Computed values

With r2SCAN+rVV10, we obtain for As-site Ir in α-arsenic telluride (on the 4i site with 6 Te neighbours at a mean 2.87 Å) a distance from the Ir atom to its nearest neighbour, Te (charge 0) of 2.62 Å and a displacement of the Ir atom from the lattice site (charge 0) of 0.17 Å.